Computed values

- Mo2Se3Te [P3m1], P3m1 order with 24% unlike pairs: DFT-HSE06 (remark: doubtful: it includes the strain energy of another functional's geometry) energy relative to the P3m1 order with 6% unlike pairs -0.011 meV/atom